First-principles data

formula; space group; case; functional; nearest-neighbour Nb–B distance, charge state -2 [Å]; Nb off-site displacement, q = -2 [Å]
cubic BAs; #216; Nb replacing B; r2SCAN; 2.11; 2.06